## low-density a-InGaZnO4 (ρ = 5.24 g/cm³), Ga atom (bonded to 4 O; 2.94 Å from the defect) at interstitial H (charge -1; as H on metal; nearest metals In at 1.8 Å, Zn at 2.7 Å, Zn at 2.7 Å, Ga at 2.9 Å and Ga at 3.3 Å)
HSE06 on r2SCAN geometries results
remark: such values missed their lab check; a learned potential made the glass; usually not the lowest form at this charge
quadrupole interaction constant C_Q of the ⁷¹Ga nucleus: 20.2 MHz